Calculated properties

A neutral B vacancy (next to 3 As and 1 Sb) in B6P2AsSb3 (P3m1) (48-atom cell) was studied in optB86b-vdW (remark: doubtful), where its net spin moment of the cell equals 0.123 μB and its largest spin moment on one atom equals 0.010 μB.
Within HISS, Ag3RhZn4(1 1 0) (P4/mmm, no. 123) (film thickness 8.6 Å) (remark: doubtful) is found to have a density of states within about 0.2 eV of the Fermi level of 0.337 states/eV per atom.